Simulation summary

compound	symmetry	system	lab value	theory	remark	result
nickel gallium antimonide Ni5Ga2Sb	I4/mmm, tetragonal	-	-	PBEsol+DMFT	-	long-time d-shell moment in the paramagnet (maximum over sites) 0.074 μ_B; max. d-shell μ_inst 0.976 μ_B; QP mass enhancement 1.361
intermetallic YbPd3	Pm-3m, cubic	-	-	PET-OMat-S (machine-learned potential)	-	bulk modulus B0 131 GPa
intermetallic NiRh7Pd2	C2, monoclinic	-	-	r2SCAN	-	mean bond length at the Rh site for 12-fold coordination 2.685 Å; mean bond length at the Ni site for 12-fold coordination 2.665 Å
PbClI	P3m1, trigonal	atomically thin sheet, 1 layer	-	HSE12	-	computed bandgap 4.06 eV
BaCoP2O7	P-1, triclinic	N-on-O substitution (site 2 of 7), 7.14% N	-	r2SCAN	-	net spin magnetisation per cell 7 μ_B; largest on-site spin moment 2.772 μ_B
intermetallic Ag2GaAl6(100) surface	C2/m, monoclinic	12.7 Å film	-	PET-MAD-S 1.6 (machine-learned potential)	doubtful	surface energy γ 1.11 J/m^2
K2TlSbCl6	R3	neutral Cl vacancy (site 1 of 2), 30-atom cell	-	r2SCAN	-	net spin magnetisation per cell 1 μ_B; largest on-site spin moment 0.390 μ_B
CsCl-type LaTl(110) surface	Pm-3m, cubic	5.5 Å film	-	r2SCAN	-	WF 2.99 eV
intermetallic FeCo6Ga5(010) surface	Cmmm, orthorhombic	12.1 Å film	-	HSE06	doubtful: the cells may be in different spin or electronic states, so their differences needn't come from the stated change	net magnetic moment μ 0.95 μB per atom
fluorite-type PtSn2	Fm-3m, cubic	Ru-on-Pt substitution, 1 in 8	-	PBEsol	doubtful	DOS near EF (about ±0.4 eV) 0.320 states/eV per atom
hafnium tantalum silicide HfTa2Si2	P4/mbm, tetragonal	neutral vacant Si site, 40-atom cell	-	TM	-	DOS near EF (about ±0.4 eV) 0.325 states/eV per atom
intermetallic CoPtNi3	I4mm, tetragonal	neutral Co antisite on the Ni site (next to 4 Co and 8 Ni), 25-atom cell, from the pure elements	-	PBEsol	-	formation energy -0.07 eV
palladium sulfide Pd6S	P-31c, trigonal	neutral native Pd interstitial, 42-atom cell, Pd-rich	-	r2SCAN	-	formation energy 2.83 eV
cesium copper gold bromide Cs2CuAuBr6	I4/mmm, tetragonal	(100) face, 7.5 Å film	-	HSE06	-	computed bandgap 1.94 eV
Mg3Sc4Cu	P4/mmm	-	-	HSE12	-	DOS near EF (about ±0.4 eV) 0.514 states/eV per atom
NbAsTe	C2/m	-	-	HSE06	-	computed bandgap 0.00 eV
intermetallic LiTiPtGa	P4/nmm, tetragonal	-	-	PBEsol	-	DOS near EF (about ±0.4 eV) 0.450 states/eV per atom
intermetallic La5Cu4Zn(101) surface	P4/mmm, tetragonal	3.5 Å film	-	vdW-DF	-	DOS near EF (about ±0.2 eV) 1.473 states/eV per atom
wurtzite BeO	P63mc	Pt substituting for Be, 1 in 18	-	TPSS	-	net spin magnetisation per cell 2 μ_B; largest on-site spin moment 0.911 μ_B
RuCo3Ni2Cu2	P-1	-	-	SevenNet-l3i5 (machine-learned potential)	-	polycrystalline shear modulus in the Voigt-Reuss-Hill approximation 75.79 GPa; Hill-averaged Young's modulus 204.2 GPa; highest Γ-point phonon frequency of the simulation cell 294.5 cm⁻¹; excess enthalpy over a mechanical mixture of Immm RuNi5Cu2 and Immm RuCo5Cu2 0.140 meV per atom; Poisson's ratio (Voigt–Reuss–Hill average) 0.347; longitudinal sound speed in the polycrystalline material 5.855 km/s
MnP-type zirconium monotelluride(110) surface	Pnma, orthorhombic	8.3 Å film	-	v2-sregTM	-	DOS near EF (about ±0.2 eV) 0.806 states/eV per atom
indium gallium aluminum nitride In3Ga2AlN6	R3, rhombohedral	Cd-on-Ga substitution (site 1 of 2), 1 in 4	-	r2SCAN	-	unit-cell parameter a 5.855 Å; lattice constant c 16.52 Å; ⟨dNN⟩ (dopant site, 4-fold coordination) 2.268 Å; lattice volume change on a per-atom basis 2.689 %
chalcopyrite AgGaS2	I-42d	W substituting for Ga, 1 in 10	undoped AgGaS2 (chalcopyrite, I-42d): band gap = 2.68 eV	B3LYP	-	computed widest gap in the density of states around EF 1.192 eV; computed E_LUMO − E_HOMO 0.852 eV; net spin magnetisation per cell 1 μ_B; largest on-site spin moment 0.571 μ_B
hafnium platinum sulfide HfPt2S6	R-3, rhombohedral	Y-on-Hf substitution, 1 in 4	-	HSE06+D3(BJ)	-	computed widest gap in the density of states around EF 2.048 eV; computed E_LUMO − E_HOMO 0.000 eV
tantalum manganese boride TaMnB4	P6/mmm, hexagonal	Co-on-Mn substitution, 1 in 8	-	PBEsol	-	DOS near EF (about ±0.4 eV) 0.309 states/eV per atom; spin polarisation in the vicinity of the Fermi level 1.59 %; net spin magnetisation per cell 3.162 μ_B; largest on-site spin moment 1.991 μ_B
molybdenum boride Mo3B2	P4/mbm, tetragonal	Mg-on-Mo substitution (12-fold site), 1 in 18	-	r2SCAN	doubtful	substitution energy E_sub 0.25 eV
platinum zinc silicide Pt7ZnSi2	I4/mmm, tetragonal	Ni-on-Pt substitution (11-fold site), 1 in 21	-	SevenNet-l3i5 (machine-learned potential)	-	substitution energy E_sub 0.28 eV
KCaBrI2(100) surface	P21/m, monoclinic	17.5 Å film	-	r²SCAN+D3(BJ)	-	ionization energy 6.62 eV
yttrium scandium aluminum nitride YSc3Al2N6	P2/m, monoclinic	neutral Y antisite on the Sc site (site 2 of 2), 24-atom cell, from the pure elements	-	MS1	doubtful: it includes the strain energy of another functional's geometry	formation energy 0.70 eV
calcium zinc fluoride CaZnF5	C2/c, monoclinic	Cd-on-Zn substitution, 1 in 4	-	HSE06	-	substitution energy E_sub 0.71 eV
ZrTiTa2Ge2	Cmcm	-	-	PET-OMat-S (machine-learned potential)	-	shear sound speed (polycrystalline) 2.283 km/s; Debye temperature derived from elastic moduli 290.8 K
Ti2ZnN MAX phase	-	W-on-Ti substitution, 1 in 16	-	r2SCAN	-	unit-cell parameter a 2.995 Å; lattice constant c 13.34 Å; ⟨dNN⟩ (dopant site, 3-fold coordination) 2.106 Å; lattice volume change on a per-atom basis -0.384 %